Simulation summary

rock-salt NbC [Fm-3m], +3.38% shear strain between [110] and [001]
functional: HSE
strain energy: 8.341 meV per atom
shear stress σs: 6.662 GPa

cubic CrRh3 [Pm-3m], under biaxial strain of +1% in the (001) plane
functional: r²SCAN
remark: doubtful
strain energy: 3.012 meV per atom
mean in-plane normal stress in the tension-positive convention: 3.536 GPa

trigonal Ba3SrTaNbO9 [P3m1], (0001) in-plane biaxial strain of +3%, no out-of-plane cell relaxation
functional: MACE-MPA-0 (machine-learned potential)
strain energy: 20.49 meV per atom
mean in-plane normal stress in the tension-positive convention: 6.240 GPa

trigonal CdCu7O8 [P3m1], (0001) in-plane biaxial strain of -1.5%, no out-of-plane cell relaxation
functional: PET-OMat-S (machine-learned potential)
strain energy: 4.472 meV per atom
mean in-plane normal stress in the tension-positive convention: -4.056 GPa